Simulation summary

DFT (PBEsol) run on WO3 [Pm-3m, cubic], -0.8% [001] uniaxial strain finished: lowest optical phonon at the zone centre (negative if imaginary) = -282.6 cm⁻¹